Calculated properties

We ran HSE06 on r2SCAN+rVV10 geometries on Pca2₁ Hf$_{0.5}$Zr$_{0.5}$O$_{2}$ with Ca on 3.12% and W on 3.12% of the cation sites (unstressed, one Hf$_{15}$Zr$_{15}$CaWO$_{64}$ SQS, +P to −P along the lowest unconstrained path located, 32 f.u. switched) (remark: not checked against measurements) and found that its activation barrier for ferroelectric switching is 33.1 meV per formula unit.

When the reaction O-H* + WCl6 → O-WCl5* + HCl (first ligand exchange) on hydroxylated α-Al2O3(0001), with 15.3 bridging OH per nm² (1.37 nm² cell) is calculated with transition-state theory on HSE06-D3(BJ)//r2SCAN+rVV10 (remark: r2SCAN+rVV10 missed its lab check on barriers; a higher saddle may lie on the way; the saddle covers only a later part of the step), the log10 of the rate constant of crossing the barrier in s⁻¹ from the start of the path at 100 °C is 10.9, the log10 of the rate constant of crossing the barrier in s⁻¹ from the start of the path at 200 °C is 11.3, the log10 of the rate constant of crossing the barrier in s⁻¹ from the start of the path at 300 °C is 11.6 and the log10 of the rate constant of crossing the barrier in s⁻¹ from the start of the path at 400 °C is 11.8.

We ran rev-vdW-DF2 on HfH(NH)Cl adsorbed on Hf/N-terminated HfN(100) and found that its minimum bond length from adsorbed-species hafnium to surface nitrogen is 2.11 Å, its shortest bond from adsorbate Hf to surface Hf is 3.05 Å, its minimum bond length from adsorbed-species chlorine to surface hafnium is 2.70 Å, its minimum bond length from adsorbed-species hydrogen to surface hafnium is 2.01 Å, its minimum bond length from adsorbed-species nitrogen to surface hafnium is 2.18 Å and its intramolecular Hf–Cl bond length of the adsorbed species is 2.54 Å.

When AlCl3 adsorbed on the CH3-precovered Al-terminated Al3Ta(110) surface (8.6 CH3/nm²) (1.4 nm² surface supercell) is calculated with rev-vdW-DF2 (remark: an adsorbed state may be short-lived; the layer has a lower arrangement that the search missed), the net Bader charge of the adsorbate is -0.04 e, the adsorption-induced work function shift Δφ is 0.94 eV and the highest adsorbate normal-mode frequency (harmonic approximation) is 548 1/cm.

When gaseous PtBr2 (name: platinum dibromide) is calculated with G0W0@ωB97X-D3(BJ)//ωB97X-D3(BJ) (remark: not checked against measurements), the binding energy of occupied level 7 counted down from the HOMO, degenerate levels counted once is 11.8 eV, the binding energy of occupied level 8 counted down from the HOMO, degenerate levels counted once is 12.1 eV, the binding energy of occupied level 9 counted down from the HOMO, degenerate levels counted once is 12.1 eV, the binding energy of occupied level 10 counted down from the HOMO, degenerate levels counted once is 13.8 eV, the binding energy of occupied level 11 counted down from the HOMO, degenerate levels counted once is 14.8 eV and the binding energy of occupied level 12 counted down from the HOMO, degenerate levels counted once is 15.2 eV.

When C_Si near the interface of SiO$_{2}$ with the polar (0001) and (000-1) faces of 4H-SiC (Si-face (0001) 4H-SiC/a-SiO$_{2}$ interface 1, site 1.7 Å into the SiO$_{2}$, bonded to 4 O) is calculated with TASK (remark: one site in one model; shallow levels aren't counted), the thermodynamically stable charge state over the entire 4H-SiC band gap is 0.00 e.

We ran RPBE on rescaled rev-vdW-DF2 geometries on Pd in place of one Rh atom 3.7 Å below the Rh(100) surface (remark: the same calculation in rev-vdW-DF2 missed its lab check on pure metals) and found that its reaction energy ΔE for host + Pd(s) → Pd-substituted host + Rh(s) is 0.28 eV.

When the O–H complex ($\mathrm{O_{N}}$–$\mathrm{H_{i}}$) in h-BN (at the measured lattice, charge +1, spin 1/2, about Cs symmetry, nucleus: B with 1 H at 1.35 Å, 2 N at 1.45 Å and 1 O at 1.55 Å, 1.35 Å from the atom with the most spin) is calculated with r2SCAN on HSE06 geometries (remark: in a test radical the isotropic part was over 25% off the all-electron value), the isotropic component of the boron-11 hyperfine interaction is 5.43 MHz and the dipolar hyperfine coupling T of ¹¹B (A∥ = a$_{iso}$ + 2T) is 12.1 MHz.

When an O atom (neighbours Zn at 1.89 Å (which has 3 O), Zn at 2.06 Å (4 O), Zn at 2.06 Å (4 O), In at 2.25 Å (5 O); 1.57 Å from the defect) at an O vacancy (charge +2; the missing O was bonded to 1 In and 3 Zn; nearest metals Zn at 2.1 Å, Zn at 2.1 Å, In at 2.5 Å, Zn at 2.8 Å and In at 3.3 Å) in a-InZnO (In:Zn = 1:3) (broadening of 1 eV, energy axis shifted so the ZnO peak matches experiment) is calculated with r2SCAN with half a core hole (remark: such values missed their lab check; a learned potential made the glass), the O K-edge XANES peak energy (peak 5 of 5) is 547.2 eV.

We ran HSE06 ΔSCF on an O atom (bonded to 1 Si at 1.62 Å and 1 Hf at 2.02 Å with an angle of 149°; 2.5 Å from the defect's centre; 1.3 Å into the amorphous SiO2 from the interface) at an O vacancy with added 2 H (charge +2; 0.9 Å into the monoclinic HfO2 from the interface) in a stack of HfO$_{2}$ (monoclinic, (001) orientation) on SiO$_{2}$ (amorphous) (remark: atoms' shifts narrowly missed their lab check; one small model of the interface; includes this model's interface dipole) and found that its O 1s XPS peak shift on the binding-energy scale, measured from the mean position inside the defect-free monoclinic-phase HfO$_{2}$ is 0.69 eV.

When NNb (No. 225) (under uniaxial compression along [100], all other stress components relaxed) is calculated with r2SCAN (remark: in r2SCAN the structure is unstable, or nearly so, even before it's strained), the relative volume change at 0.8% compressive strain is -0.5 %, the relative volume change at 2% compressive strain is -1.3 %, the relative volume change at 4% compressive strain is -2.4 %, the relative volume change at 6% compressive strain is -3.7 %, the relative volume change at 8% compressive strain is -4.7 % and the relative volume change at 10% compressive strain is -5.7 %.

We ran r2SCAN with HSE06 band edges on a Rh-for-Ga substitution (RhGa) in ordered Ga$_{0.875}$Al$_{0.125}$As (No. 216) (alloy with ordered site occupancy, 4a crystallographic site with 4 adjacent arsenic atoms, 2.46 Å away on average) (remark: a charge may not be stable) and found that its most positive stable charge state is 2 e and its lowest stable defect charge state is -2 e.

When an O atom (bonded to 3 In and 1 Zn; 3.94 Å from the defect) at interstitial H (charge -1; as a hydroxyl; nearest metals Zn at 2.1 Å, Zn at 2.4 Å, In at 2.7 Å, In at 2.8 Å and In at 2.9 Å) in a-InZnO (In:Zn = 2:1) is calculated with LAK on r2SCAN geometries (remark: such values missed their lab check; a learned potential made the glass; it may ionize in a larger cell; metals trap two of the electrons, and in HSE06 such forms are almost never as stable as charge +1), the electric quadrupole coupling constant C_Q of the O-17 nucleus is -1.67 MHz.

We ran optB88-vdW//rev-vdW-DF2 on NbF$_{5}$ on the Si-terminated (10$\bar{1}$2) surface of NbSi$_{2}$ precovered with 13.7 F/nm² (simulation cell of 1.53 nm² in the surface plane) (remark: the same calculation in rev-vdW-DF2 missed its lab check on clean surfaces; the surface itself rearranges; an adsorbed state may be short-lived; it may split as it lands; may include a further rebuilding of the surface) and found that its chemisorption or physisorption energy (negative if bound) is -0.62 eV.

We ran ωB97X-D3(BJ) on the transition state of the gas-phase protolysis Ru(CH2CHCH2)2(cod) + HCl → Ru(CH2CHCH2)(cod)Cl + CH3CHCH2 (singlet path, step 1 of 2; cod: 1,5-cyclooctadiene) and found that its imaginary-mode wavenumber (magnitude) is 976 1/cm, its bond length d_Ru–H of the additional bond between the two reacting species is 2.13 Å, its MBO(Ru–H) for the additional bond between reactants 1 and 2 is 0.14 and its total Hirshfeld charge of the reactant 1 fragment is 0.39 e.

When gaseous InMe(OH2) (name: aqua(methyl)indium) is calculated with binary-encounter-Bethe (BEB) theory on Hartree-Fock orbitals with an ωB97M-V threshold (remark: this method missed its lab check), the maximum of the total ionization cross section σ$_{ion}$(E) for electron collisions is 10.3 Å².

When V_O + H near the interface of a-Al$_{2}$O$_{3}$ on a-SiO$_{2}$ (depth in a-Al$_{2}$O$_{3}$ = 5.2 Å, relative to interface 1) is calculated with r2SCAN (remark: one site in one model; includes a wider rearrangement of the stack; a lower structure may be missing; the passivant doesn't stay bonded at the defect; its depth differs with its charge; not checked against measurements), the H dissociation energy to interstitial H 2.1 Å into a-Al$_{2}$O$_{3}$, E$_{F}$ at the VBM of a-Al$_{2}$O$_{3}$ is 1.35 eV.

We ran r2SCAN on As in place of Si at the metastable CSL interface of C54-structured TiSi$_{2}$ (001) and N-terminated wurtzite (B4) AlN (000$\bar{1}$) (1 solute atom/0.79 nm², supercell matching 4:9 surface cells, rotation θ = 0.1°, ε(AlN) = 2.5%, 1.9%, with a < b < c) (remark: not checked against measurements; an idealized interface, with no sites tried inside the AlN; the clean interface may be only metastable; a lower, rearranged form isn't counted; may depend strongly on the coverage; the conductor would break within itself first; the fracture surfaces are metastable) and found that its surface segregation energy of a substitutional solute from bulk TiSi$_{2}$ onto the TiSi$_{2}$ fracture surface (< 0 when bound) is -0.86 eV.

We ran r2SCAN on an O atom (bonded to 2 In and 2 Ga; 3.20 Å from the defect) at interstitial H (charge +1; as a hydroxyl; nearest metals Ga at 2.5 Å, Ga at 2.6 Å, In at 2.8 Å, Ga at 2.8 Å and Ga at 2.8 Å) in amorphous In-Ga oxide (In:Ga = 1:5) (remark: such values missed their lab check; a learned potential made the glass; includes a lasting rearrangement of the glass) and found that its electric quadrupole coupling constant C_Q of the O-17 nucleus is 1.97 MHz and its η (EFG) is 0.81.

When a Pt-for-Ge substitution (PtGe) in cristobalite-like GeSe$_{2}$ (No. 122) (each chemical potential set to the energy per atom of the pure element) is calculated with r2SCAN+rVV10 with HSE06 band edges (remark: not checked against measurements), the formation energy with the Fermi level at midgap is 1.73 eV and the favored charge state for the Fermi level at the gap center is -1 e.

When an O atom (bonded to 3 In and 1 Zn; 3.20 Å from the defect) at an O vacancy with one H 2.5 Å away (charge -1; as H on metal; the missing O was bonded to 1 In and 3 Zn; the metals nearest to the vacant site are In at 1.6 Å, Zn at 1.8 Å, Zn at 1.8 Å, Zn at 2.1 Å and In at 3.4 Å) in a-InZnO (In:Zn = 1:2) is calculated with HSE06 on r2SCAN geometries (remark: such values missed their lab check; a learned potential made the glass; it may ionize in a larger cell; metals trap two of the electrons, and in HSE06 such forms are almost never as stable as charge +1), the electric quadrupole coupling constant C_Q of the O-17 nucleus is 3.04 MHz.

When the reaction in water from reactants SiF$_{3}$(NHCH$_{3}$) and H$_{3}$PO$_{4}$ to products CH$_{3}$(NH$_{2}$) and SiF$_{3}$(OP(O)(OH)$_{2}$) (non-ionized species at 1 mol·L⁻¹ in pure water, solvent not modeled explicitly) is calculated with DLPNO-CCSD(T)/CBS//B3LYP-D4 plus ωB97M-V/SMD solvation (remark: checked against only a few measurements), the Gibbs free energy change for the reaction at 25 °C is -17.5 kJ mol⁻¹.

When V_Mo at the Mo/Si-terminated C11b MoSi$_{2}$(110) surface (ideal bulk-truncated surface) is calculated with PBEsol + transition-state theory with r2SCAN vibrations (remark: the same calculation in r2SCAN missed its lab check on pure metals' adatoms; a lower path may exist; this ideal face wouldn't be stable in equilibrium), the log10 of the surface-defect hopping diffusivity in cm²/s at 300 °C, parallel to [$\bar{1}$10] is -22.8.

We ran harmonic transition-state theory on rev-vdW-DF2 on the reaction Al(C2H5)(dmap)* → Al(dmap)* + C2H5* on Al/Cu-terminated θ-CuAl2(101) (dmap: 1-dimethylamino-2-propoxide) (remark: this method missed its lab check on barriers) and found that its log10(k$_{f}$/s⁻¹) at 200 °C is 2.5, its log10(k$_{f}$/s⁻¹) at 300 °C is 4.2, its log10(k$_{f}$/s⁻¹) at 400 °C is 5.4 and its common logarithm of the rate constant of the back reaction in s⁻¹ per site, at 300 °C and unit coverages is 5.0.

We ran harmonic transition-state theory on rev-vdW-DF2 on the bimolecular surface reaction of MoF$_{6}$ and Si(CH$_{3}$)$_{3}$ adsorbates to MoF$_{5}$ and SiF(CH$_{3}$)$_{3}$ adsorbates on the (110) face of molybdenum (remark: this method missed its lab check on barriers; only an estimate, as no saddle converged; further bonds break past the saddle) and found that its common logarithm of the rate constant of the back reaction in s⁻¹ per site, at 300 °C and unit coverages is -1.7.

We ran PBEsol on HSE06 geometries on a Bi-for-Ga substitution (BiGa) in monoclinic Ga$_{2}$O$_{3}$ (charge +1, spin 1/2, on the Ga site with 6 O at a mean 2.00 Å, about Cs symmetry, nucleus: Bi with 6 O at 2.14 to 2.25 Å, part of the defect and with the most spin) and found that its site spin magnetisation (Voronoi-cell integration) is 0.186 electrons.

When the Al–S complex (AlSi–SO) in low quartz (O$_{2}$Si) (charge +2, spin 1/2, about C1 symmetry, nucleus: S with 1 O at 1.58 Å and 1 Si at 2.35 Å, part of the defect and with the most spin) is calculated with PBEsol on HSE06 geometries (remark: the sign means little, as η is near 1), the ³³S quadrupolar coupling constant C$_{Q}$ is -37.0 MHz.

We ran r2SCAN on HSE06 geometries on interstitial N in bixbyite In2O3 (Ia-3) (charge +2, spin 1/2, about C1 symmetry, nucleus: In with 6 O at 2.10 to 2.27 Å, 2.85 Å from the atom with the most spin) (remark: the isotropic part lacks core polarization) and found that its A$_{iso}$(¹¹⁵In) is 81.2 MHz and its anisotropic ¹¹⁵In hyperfine interaction constant b (A∥ = a + 2b) is 2.86 MHz.

When the ligand-exchange pathway from MoH(O)$_{2}$Cl + AlH$_{3}$ to MoH$_{2}$(O)$_{2}$ + AlH$_{2}$Cl in the gas phase is calculated with ωB97X-D3(BJ), the molar entropy of the transition structure for elementary step 1 of 2 on the singlet PES relative to the separated reactants (298 K, 1 bar) is -156.4 J/(mol K) and the zero-point vibrational energy (ZPVE) of the transition state relative to the separated reactants for singlet step 1 of 2 is 10.7 kJ mol⁻¹.

When CH$_{3}$C(CH$_{2}$)NH$_{2}$* → CH$_{2}$C(CH$_{2}$)NH$_{2}$* + H*, Al/Cu-terminated η2-CuAl(001), axes b < c < a is calculated with harmonic transition-state theory on rev-vdW-DF2 (remark: this method missed its lab check on barriers), the log10(k$_{f}$/s⁻¹) at 200 °C is 1.0, the log10(k$_{f}$/s⁻¹) at 300 °C is 3.2, the log10(k$_{f}$/s⁻¹) at 400 °C is 4.8, the common logarithm of the rate constant of the back reaction in s⁻¹ per site, at 300 °C and unit coverages is 4.0 and the log₁₀ of the surface reaction probability per collision from the gas phase at 300 °C is 0.0.

When a single Co adatom on Ir(111) covered by one pseudomorphic Cu layer is calculated with transition-state theory on r2SCAN+rVV10 (remark: not checked against measurements; the added element's arrangement is assumed; the prefactor is assumed, and may be tenfold off), the exchange rate per path with a surface atom at 25 °C is 17000 s⁻¹, the exchange rate per path with a surface atom at 100 °C is 750000 s⁻¹, the exchange rate per path with a surface atom at 250 °C is 5.6e+07 s⁻¹ and the exchange rate per path with a surface atom at 400 °C is 6.1e+08 s⁻¹.

When the Na–vacancy complex (NaMg–VMg) in MgO (charge +1, spin 2, about C2v symmetry, nucleus: O with 6 Mg at 2.06 to 2.14 Å, 5.83 Å from the atom with the most spin, mean of 2 alike) is calculated with HSE06, the p contribution to the site's PAW-sphere spin magnetisation is 0.030 electrons.